DFT results

[r2SCAN] Ti4BN2 [C2/m], (31-1) surface: surface energy = 1.78 J/m²
[r2SCAN] ZrPtGa (11-22) [P-62c, hexagonal]: surface energy = 1.71 J/m²
[r2SCAN] WRh (111) [Pmma, orthorhombic]: surface energy = 2.95 J/m²
[r²SCAN+rVV10] Au3Al(NO2)4(NO3)16 (10-1) [P-1, triclinic]: surface energy = 0.26 J/m²
[r2SCAN] TbPt2CuGa2 (100) [Cmmm, orthorhombic]: surface energy = 1.37 J/m²
[r2SCAN] Ta2Nb [Fmmm], (113) surface: surface energy = 2.44 J/m²
[r2SCAN] Mn2VGe (100) [Fm-3m, cubic]: surface energy = 1.50 J/m²
[r²SCAN+D4] AgCdBr3 (101) [P21, monoclinic]: surface energy = 0.12 J/m²
[r2SCAN] Ca2GaPN4 (211) [I-4, tetragonal] (remark: may be polar): surface energy = 1.56 J/m²
[r²SCAN+U+rVV10] rock-salt NiO (100): surface energy = 1.41 J/m²
[r2SCAN] Hf4Zr3N8 [C2/m], (010) surface: surface energy = 1.54 J/m²
[r2SCAN] Fe2NiB (110) [Pnma, orthorhombic]: surface energy = 2.58 J/m²